ωB97X-D3(BJ) run on the gas-phase ligand exchange Pt(MeCp)(CH3)3 + SiH2I2 → Pt(MeCp)(CH3)2I + SiH2ICH3 finished: internuclear separation of the reacting Pt–C bond in the first reactant = 2.05 angstrom, first-reactant Mayer bond order for the Pt–C bond that undergoes reaction = 0.95, Pt partial charge in the first reactant (Hirshfeld scheme) = 0.49 e, r(Si-I) for the reacting bond of reactant 2 = 2.41 angstrom, second-reactant Mayer bond order for the Si–I bond that undergoes reaction = 1.18, Hirshfeld charge at the Si center of the second reactant = 0.24 e
ωB97X-D3(BJ) run on gas-phase ligand-exchange reaction PtCl₂(CO)₂ + Al(CH₃)₃ → Pt(CH₃)Cl(CO)₂ + Al(CH₃)₂Cl finished: length of the newly formed Pt–C bond in the first product = 2.07 angstrom, Mayer bond order of the new Pt-C bond in the first product = 0.87, Pt Hirshfeld charge (first product) = 0.30 e, length of the new aluminum–chlorine bond in the second reaction product = 2.11 angstrom, MBO(Al–Cl) for the new bond in the second product = 1.14, Hirshfeld atomic charge of Al in the second reaction product = 0.58 e
ωB97X-D3(BJ) run on product complex of the gas-phase ligand exchange Pt(MeCp)(CH3)3 + AlCl3 → Pt(MeCp)(CH3)2Cl + Al(CH3)Cl2, singlet finished: r_Pt–C (bond cleaved in the reaction) = 5.40 angstrom, Mayer bond order for the platinum–carbon bond that undergoes cleavage in the reaction = 0.00, r_Al–Cl (bond cleaved in the reaction) = 2.29 angstrom, Mayer bond order for the aluminum–chlorine bond that undergoes cleavage in the reaction = 0.67, Pt–Cl separation for the bond created by the reaction = 2.38 angstrom, platinum-chlorine bond order from Mayer analysis for the bond that the reaction forms = 0.50
ωB97X-D3(BJ) run on gas-phase ligand exchange Pt(CH3)2(cod) + AlH3 → PtH(CH3)(cod) + AlH2(CH3), cod: 1,5-cyclooctadiene finished: internuclear separation of the reacting Pt–C bond in the first reactant = 2.06 angstrom, first-reactant Mayer bond order for the Pt–C bond that undergoes reaction = 0.93, Pt partial charge in the first reactant (Hirshfeld scheme) = 0.36 e, r(Al-H) for the reacting bond of reactant 2 = 1.59 angstrom, second-reactant Mayer bond order for the Al–H bond that undergoes reaction = 0.95, Hirshfeld charge at the Al center of the second reactant = 0.49 e
ωB97X-D3(BJ) run on gas-phase silylation Pt(MeCp)(CH3)3 + Si2H6 → Pt(MeCp)(SiH3)(CH3)2 + SiH3CH3 finished: internuclear separation of the reacting Pt–C bond in the first reactant = 2.05 angstrom, first-reactant Mayer bond order for the Pt–C bond that undergoes reaction = 0.95, Pt partial charge in the first reactant (Hirshfeld scheme) = 0.49 e, second-reactant Si-Si bond length for the bond that reacts = 2.33 angstrom, Mayer bond order (MBO) of the second reactant's reacting Si–Si bond = 0.95, Hirshfeld charge of the reacting Si atom in the second reactant = 0.2 e
ωB97X-D3(BJ) run on transition state of the gas-phase insertion Pt(CH3)2(cod) + SiF2 → Pt(SiF2CH3)(CH3)(cod), singlet path; cod: 1,5-cyclooctadiene finished: Pt-C distance (breaking bond) = 2.29 angstrom, Mayer bond order of the scissile platinum–carbon bond = 0.61, Pt···Si separation in the nascent bond = 2.26 angstrom, Mayer bond order of the forming Pt-Si bond = 0.96, Si···C separation in the nascent bond = 2.42 angstrom, Mayer bond order of the forming Si-C bond = 0.43
ωB97X-D3(BJ) run on gas-phase insertion Pt(MeCp)(CH3)3 + SiH2 → Pt(SiH2CH3)(MeCp)(CH3)2 finished: internuclear separation of the reacting Pt–C bond in the first reactant = 2.05 angstrom, first-reactant Mayer bond order for the Pt–C bond that undergoes reaction = 0.95, Pt partial charge in the first reactant (Hirshfeld scheme) = 0.49 e
ωB97X-D3(BJ) run on gas-phase ligand-exchange reaction Pt(CH₂CHCH₂)₂ + Al(CH₃)₃ → Pt(CH₂CHCH₂)(CH₃) + Al(CH₂CHCH₂)(CH₃)₂ finished: internuclear separation of the reacting Pt–C bond in the first reactant = 2.11 angstrom, first-reactant Mayer bond order for the Pt–C bond that undergoes reaction = 1.77, Pt partial charge in the first reactant (Hirshfeld scheme) = 0.27 e, r(Al-C) for the reacting bond of reactant 2 = 1.96 angstrom, second-reactant Mayer bond order for the Al–C bond that undergoes reaction = 1.05, Hirshfeld charge at the Al center of the second reactant = 0.59 e
ωB97X-D3(BJ) run on gas-phase ligand exchange Pt(CH3)2(cod) + SiH2Cl2 → Pt(CH3)(cod)Cl + SiH2ClCH3, cod: 1,5-cyclooctadiene finished: internuclear separation of the reacting Pt–C bond in the first reactant = 2.06 angstrom, first-reactant Mayer bond order for the Pt–C bond that undergoes reaction = 0.93, Pt partial charge in the first reactant (Hirshfeld scheme) = 0.36 e, r(Si-Cl) for the reacting bond of reactant 2 = 2.04 angstrom, second-reactant Mayer bond order for the Si–Cl bond that undergoes reaction = 1.18, Hirshfeld charge at the Si center of the second reactant = 0.35 e
ωB97X-D3(BJ) run on transition state of the gas-phase ligand exchange Pt(MeCp)(CH3)3 + AlCl3 → Pt(CH3)3Cl + Al(MeCp)Cl2, singlet path, step 1 of 2 finished: r_Pt–C (bond cleaved in the reaction) = 2.36 angstrom, Mayer bond order for the platinum–carbon bond that undergoes cleavage in the reaction = 0.86, r_Al–Cl (bond cleaved in the reaction) = 2.13 angstrom, Mayer bond order for the aluminum–chlorine bond that undergoes cleavage in the reaction = 1.00, Pt–Cl separation for the bond created by the reaction = 3.29 angstrom, platinum-chlorine bond order from Mayer analysis for the bond that the reaction forms = 0.14
ωB97X-D3(BJ) run on the gas-phase insertion Pt(CH3)2(cod) + SiF2 → Pt(SiF2CH3)(CH3)(cod), cod: 1,5-cyclooctadiene finished: internuclear separation of the reacting Pt–C bond in the first reactant = 2.06 angstrom, first-reactant Mayer bond order for the Pt–C bond that undergoes reaction = 0.93, Pt partial charge in the first reactant (Hirshfeld scheme) = 0.36 e
ωB97X-D3(BJ) run on the gas-phase ligand exchange Pt(CH3)3Cp + AlH3 → PtH(CH3)2Cp + AlH2(CH3) finished: internuclear separation of the reacting Pt–C bond in the first reactant = 2.05 angstrom, first-reactant Mayer bond order for the Pt–C bond that undergoes reaction = 0.94, Pt partial charge in the first reactant (Hirshfeld scheme) = 0.49 e, r(Al-H) for the reacting bond of reactant 2 = 1.59 angstrom, second-reactant Mayer bond order for the Al–H bond that undergoes reaction = 0.95, Hirshfeld charge at the Al center of the second reactant = 0.49 e